With B3LYP-D4/C-PCM with 12 explicit outer waters, we obtain for aqueous [Zn(C2H3N3)(H2O)5]²⁺ (octahedral, singlet, ligand bound by 1 ring N, protonated at ring N; ligand, in any protonation state: 1,2,3-triazole) a mean Zn–N_ring bond distance of 2.145 angstrom, a mean Zn–O(aqua) distance of 2.159 angstrom, a no. of H-bonds donated to outer H₂O of 11 and a number of HOH···solute hydrogen bonds from the outer waters of 4.